Calculations on the transition state of the gas-phase addition MoO2(acac)2 + N2H4 → MoO(NH2NH)(acac)2(OH) (singlet path; acac: acetylacetonate) with ωB97X-D3(BJ) yield a magnitude of the imaginary vibrational frequency of 1398 cm-1 and a Hirshfeld partial charge summed over the first reactant's atoms of -0.04 e.
Calculations on the gas-phase protonolysis TS for WHF₅ + H₂ → WH₂F₄ + HF (singlet PES) with ωB97X-D3(BJ) yield a magnitude of the imaginary vibrational frequency of 998 cm-1, a W–H bond length (additional bond between the reactants) of 1.96 Å, a Mayer bond index of the additional W–H bond joining the two reactants of 0.22 and a Hirshfeld partial charge summed over the first reactant's atoms of -0.11 e.
Calculations on the transition state of the gas-phase ligand exchange SiF2(CH3)2 + Al(CH3)3 → SiF(CH3)3 + Al(CH3)2F (singlet path) with ωB97X-D3(BJ) yield a magnitude of the imaginary vibrational frequency of 227 cm-1 and a Hirshfeld partial charge summed over the first reactant's atoms of 0.05 e.
With ωB97X-D3(BJ), we obtain for the transition state of the gas-phase addition RuO4 + SiCl(CH3)3 → RuO3(Si(CH3)3(O))Cl (singlet path) a magnitude of the imaginary vibrational frequency of 180 cm-1 and a Hirshfeld partial charge summed over the first reactant's atoms of 0.09 e.